formula & symmetry & method & energy of mixing from InN and GaN in the F-43m structure [meV/atom] \\
\hline
InGa3N4 & P-43m & PBE+D3 & 45.05 \\